DD-RSH-CAM predicts that bromine replacing oxygen in α-quartz germanium dioxide has a nearest-neighbour Br–O distance, charge state +3 of 1.82 Å, a Br dopant offset from the lattice site at q = +3 of 1.34 Å, a nearest-neighbour Br–Ge distance, charge state +1 of 2.23 Å, a Br dopant offset from the lattice site at q = +1 of 0.49 Å, a nearest-neighbour Br–Ge distance, charge state -1 of 2.20 Å and a Br dopant offset from the lattice site at q = -1 of 0.55 Å.